First-principles data

LDA predicts that rhombohedral SbB$_{5}$N$_{6}$ (R32, #155) (remark: doubtful: it includes the strain energy of another functional's geometry) has a formation energy of -0.86 eV per atom.
r²SCAN gives GaAl2Sb3 (I-4m2) (+1% uniaxial strain along [001]) a computed band gap of 1.09 eV.
rev-vdW-DF2 gives rhombohedral Pb$_{2}$HfTiO$_{6}$ (R3m, #160) (remark: doubtful: it includes the strain energy of another functional's geometry) a formation energy of -2.64 eV per atom.
GGA-PBEsol predicts that a sheet of SnS2 (remark: without LO-TO splitting) has a highest zone-center phonon of 357 cm⁻¹.
rev-vdW-DF2 predicts that Ge4STe3 (Pm) (-1% uniaxial strain along [001]) has an energy relative to the unstrained cell of 0.765 meV/atom and a uniaxial stress, positive in tension of -0.867 GPa.
r²SCAN gives orthorhombic ScTaO$_{4}$ (scandium tantalate) (Cmc2$_{1}$, #36) (under 5 GPa pressure) a longest distance from Sc to its first shell of neighbours of 2.475 Å and a change in volume of -4.219 %.
GGA-PBEsol gives cubic Ag$_{3}$Zn (Pm-3m, #221) (lattice fixed to that of Pt$_{3}$Zn) a lowest optical phonon at the zone centre (negative if imaginary) of 132.0 cm⁻¹.
r²SCAN gives rhombohedral ordered Ga$_{0.6}$Al$_{0.4}$Sb (R3m, #160) an electron effective mass of 0.06 electron masses.
GGA-PBEsol predicts that PdSb2 (Pa-3) (-2% uniaxial strain along [110]) has a density of 8.654 g/cm³, a mean distance to the nearest neighbour of 2.662 Å, a shortest distance from Pd to its first shell of neighbours of 2.652 Å, a longest distance from Pd to its first shell of neighbours of 2.689 Å and a mean transverse strain of 0.794 %. Measurements on unstrained PdSb2 (pyrite, Pa-3) find a density of 8.625 g/cm³ (298 K).
PBE+rVV10L+U predicts that YVO2Se2 (P-4m2) (remark: doubtful: it relaxed to a cell whose proportions differ from the given one's by over 8%) has a density of states within about 0.2 eV of the Fermi level of 0.672 states/eV per atom.
r²SCAN predicts that trigonal Zn$_{4}$SSe$_{2}$Te (P3m1, #156) has a lattice constant a of 4.031 Å, a lattice constant c of 13.25 Å, a density of 5.155 g/cm³, a mean distance to the nearest neighbour of 2.435 Å, a shortest distance from Se to its first shell of neighbours of 2.457 Å and a longest distance from Se to its first shell of neighbours of 2.465 Å.
GGA-PBEsol predicts that MoCr3O8 (Cmmm) has a density of states within about 0.4 eV of the Fermi level of 0.361 states/eV per atom, a spin polarisation near the Fermi level of 76.49 % and a largest spin moment on one atom of 2.516 μB.